Computed values

[PBEsol+D3(BJ)] Ge4Sn5SiC6 [Cm] (remark: doubtful: it includes the strain energy of another functional's geometry): ΔE_mix vs. Pm Ge2Si3C3 and Pm Ge2Sn3C3 = 12.97 meV atom⁻¹
[PBEsol+D3(BJ)] Ge2SnSi2C3 [P1] (remark: doubtful: it includes the strain energy of another functional's geometry): ΔE_mix vs. Pm Ge2Si3C3 and Pm Ge2Sn3C3 = 35.17 meV atom⁻¹